Computed values

| crystal | space group | system | method | remark | electron band mass [mₑ] |
|---|---|---|---|---|---|
| MgSe (magnesium selenide) | P6$_3$mc | on the lattice of MgS | DFT (r2SCAN) | doubtful | 0.40 |
| Ca2GeO4 | P21/c | - | DFT-PBEsol | - | 0.44 |
| ordered Ga$_{0.4}$Al$_{0.6}$Sb | Imm2 | - | DFT (LDA) | doubtful: the result may owe much to the strain of another method's geometry | 0.05 |
| Ga$_2$AlSbAs$_2$ | Imm2 | - | PBE+D4 | - | 0.04 |
| ordered Sc$_{0.375}$In$_{0.25}$Al$_{0.375}$N | Cm | Cm order with 67% unlike pairs | DFT (LDA) | doubtful | 1.24 |
| InGaAl4Sb6 | P3m1 | - | DFT-PBEsol | doubtful: the gap is so narrow that the bands may be inverted | 0.05 |
| YTaO4 | Cmmm | - | DFT (r2SCAN) | doubtful | 0.89 |
| ordered Mg$_{0.25}$Zn$_{0.75}$Sn$_{0.5}$Si$_{0.5}$N$_2$ | C2 | -1.2% uniaxial strain along [100] | DFT-PBE | - | 0.19 |
| LaScY$_2$O$_6$ (lanthanum scandium yttrium oxide) | P3m1 | - | DFT-PBE | - | 1.44 |
| MnPS$_3$ (manganese thiophosphate) | C2/m | +1.5% uniaxial strain along [010] | DFT (r2SCAN) | doubtful | 1.04 |
| Cs$_2$TlBiBr$_6$ (cesium thallium bismuth bromide) | Fm-3m | -2.4% biaxial strain in the (001) plane | DFT-PBE | - | 0.24 |
| ordered CsPbCl$_{1.5}$Br$_{1.5}$ | Pmmm | +2.4% uniaxial strain along [010] | DFT (LDA) | - | 0.20 |
| ordered Ga$_{0.6}$Al$_{0.4}$N | R3m | +0.75% biaxial strain in the (0001) plane | BLYP+D3(BJ) | - | 0.23 |
| ordered Sc$_{0.5}$Al$_{0.5}$N | P3m1 | on the lattice of InAlN2 | DFT-PBE | - | 1.34 |
| Ca$_2$PCl | P3m1 | - | GLLB-SC | - | 0.76 |
| Al2B2N3P | Pmm2 | - | PBE+D3 | - | 0.43 |
| ordered Sr$_{0.5}$Ca$_{0.5}$SnO$_3$ | Fm-3m | at 2.5 GPa | DFT-PBE | - | 0.21 |
| ordered PbS$_{0.25}$Se$_{0.5}$Te$_{0.25}$ | Cm | - | GLLB-SC | doubtful | 0.16 |
| ordered Mg$_{0.25}$Cd$_{0.25}$Zn$_{0.5}$O | P3m1 | -3% uniaxial strain along [1-100] | DFT-PBEsol | - | 0.14 |
| TiSi$_5$N$_8$ | I-4 | - | GFN1-xTB (tight binding) | - | 3.92 |
| Ga3AlO6 | R3 | +1.6% biaxial strain in the (0001) plane | r²SCAN+D4 | - | 0.29 |
| Al3As2Sb | Imm2 | - | DFT-PBEsol | - | 0.32 |
| Sr$_3$HfTiO$_7$ (strontium hafnium titanium oxide) | I4mm | - | DFT-PBEsol | - | 0.65 |
| LuTaO$_4$ (lutetium orthotantalate) | Cmmm | - | LAK | doubtful | 0.99 |